Computed values

| Compound | Symmetry | System | Method | Remark | Result |
|---|---|---|---|---|---|
| PtPdGeSi | Pmc21 | neutral Pt-on-Pd antisite, 32-atom cell, from the pure elements | PET-OMAD-S (machine-learned potential) | - | defect formation energy -0.18 eV |
| NiSePS2 | C2 | - | PBE+D3(BJ) | - | length of lattice vector a 5.851 Å; unit-cell parameter b 10.21 Å; c 6.506 Å; density 4.156 g/cm3; average distance from each atom to its closest neighbor 2.155 Å; angle β between the conventional lattice vectors a and c 106.9 deg |
| MnNi2Si | - | (110) film, about 8 Å thick, with V for the outermost Mn | PBE | - | work function Φ 4.60 eV |
| (010) AsGa3PSb surface | Imm2 | d_slab = 8.1 Å | HSE06 | - | ionization energy 5.04 eV |
| CGe3Si3Sn | Pmm2 | Ga at the Sn position (Ga_Sn), 1 out of 4 | LDA | doubtful: it includes the strain energy of another functional's geometry | substitution energy E_sub -0.77 eV |
| (110) zinc-blende beryllium monosulfide surface | - | d_slab = 5.2 Å | HSE06@PBE | - | computed min. direct gap 3.653 eV |
| (11-20) anti-CdCl2-type yttrium hypocarbide surface | - | d_slab = 5.3 Å | r2SCAN+rVV10 | - | electronic density of states near the Fermi level (within about 0.2 eV) 0.932 states/eV per atom |
| (11-20) ordered Cd0.5Zn0.5Se surface | P3m1 | d_slab = 6.2 Å | r2SCAN+D3(BJ)-ATM | - | ionization energy 6.09 eV |
| rubidium cadmium tribromide | Pm-3m | - | r²SCAN | - | V/N 33.4 Å³ per atom |
| ordered Si1.25Ge1.75N4 | P1 | C at the N position (C_N) (site 10 of 16), 1 out of 16 | PBE | - | total magnetization of the cell 1 Bohr magnetons; maximum local spin moment 0.411 Bohr magnetons |
| Si4GeC3 | P-43m | N substituting for C, 8.33% N | PBE+D3 | - | electronic density of states near the Fermi level (within about 0.4 eV) 0.061 states/eV per atom |
| WP | I41md | (110) surface, 4.5 Å film | PBEsol | - | electronic density of states near the Fermi level (within about 0.2 eV) 0.621 states/eV per atom |